First-principles data

[r2SCAN meta-GGA] Cu5Sc6Mg (space group Cmmm, No. 65): lattice constant a = 4.641 Å, lattice constant b = 13.97 Å, lattice constant c = 6.594 Å
[r2SCAN meta-GGA] La2Pd4Al3Si (space group P-4m2), neutral Pd vacancy (site 1 of 3), 30-atom cell: density of states within about 0.4 eV of the Fermi level = 0.548 states/eV per atom
[r2SCAN meta-GGA] Hf3Te2 (space group I4/mmm, No. 139), substitutional cobalt impurity at the hafnium site (10-fold site), 1 in 15 (remark: doubtful: it includes the strain energy of another functional's geometry): substitution energy = 1.04 eV
[TM] Al2GaInO6 (space group C2/c, No. 15), (001) surface plane, 10.4 Å film: ionization potential = 6.88 eV
[r2SCAN meta-GGA] In2BiSe4 (space group Imma): lattice constant a = 8.271 Å, lattice constant b = 8.453 Å, lattice constant c = 11.85 Å
[DFT-LDA] CuRb2Cl2Br2 (space group Cmce, No. 64), (001) surface plane, 3.6 Å film: magnetic moment = 0.14 μB/atom
[DFT (PBEsol)] CoW (space group R-3m, No. 166), (11-20) surface plane, 6.7 Å film: magnetic moment = 0.35 μB/atom
[PET-MAD-S 1.6 (machine-learned potential)] PbCs2Cl2At2 (space group I4/mmm, No. 139), (100) surface plane, 11.3 Å film: surface energy = 0.15 J/m2
[DFT (PBEsol)] K3Na2I5 (space group Immm): lowest optical phonon at the zone centre (negative if imaginary) = 27.61 cm⁻¹
[MACE-MPA-0 (machine-learned potential)] InFe7N2 (space group Fm-3m, No. 225), substitutional phosphorus impurity at the nitrogen site, 1 in 8: substitution energy = 0.31 eV
[DFT (PBEsol)] Fe2Ir (space group Cmcm), (001) surface, 10.1 Å film (remark: not the ground state; doubtful): surface energy = 2.67 J/m2
[PET-MAD-S 1.6 (machine-learned potential)] PdRuGeSi (space group Pmn21, No. 31), substitutional lead impurity at the silicon site, 1 in 8: substitution energy = 2.17 eV
[DFT (PBEsol)] FeMn3Ni4 (space group I4/mmm, No. 139): volume = 11.6 Å³/atom
[GW (G₀W₀@PBEsol)] CaPb2SnTe4 (space group P2/m): calculated widest gap near the Fermi level = 0.786 eV, calculated gap between filled and empty levels = 0.786 eV
[vdW-DF3-opt1] InZr2 (space group P63/mmc, No. 194): density of states within about 0.2 eV of the Fermi level = 1.081 states/eV per atom
[HSE06 hybrid DFT] BiGaNi2TiHf (space group Fdd2, No. 43): density = 9.938 g/cm³, mean distance to the nearest neighbour = 2.470 Å, lattice constant a = 8.328 Å, lattice constant b = 8.452 Å, lattice constant c = 11.82 Å, mean distance from Hf to its 10 nearest neighbours = 2.818 Å
[DFT (PBEsol)] SbVO4 (space group P21/c, No. 14) (remark: not the ground state): shortest distance between two atoms = 1.982 Å
[DFT-LDA] AlIn2Sc5 (space group I4/mmm, No. 139): density of states within about 0.4 eV of the Fermi level = 1.209 states/eV per atom
[HSE06 hybrid DFT] AuPdSb2, thin (10-10)-oriented layer, about 15 Å thick, with As for the outermost Sb: work function = 4.91 eV
[r2SCAN meta-GGA] Ti2GeN (space group R-3m, No. 166), (11-20) surface plane, 7.5 Å film: work function = 3.37 eV
[DFT (PBEsol)] Pt2Zr2SiGe (space group Pmn21, No. 31): energy of mixing from ZrPtSi and ZrPtGe in the Pnma structure = -0.913 meV/atom
[LDA+SOC] ULi2N2 (space group P-3m1, No. 164), (11-20) surface plane, 8.6 Å film (remark: doubtful: it includes the strain energy of another functional's geometry): surface energy = 1.51 J/m2
[OFR2] Ag3Rh2Mg4 (space group P-3m1, No. 164): density of states within about 0.2 eV of the Fermi level = 0.312 states/eV per atom
[DFT-LDA] silver tetraiodomercurate(II) (space group I-42m, No. 121) (remark: doubtful: it includes the strain energy of another functional's geometry): formation energy = -0.45 eV/atom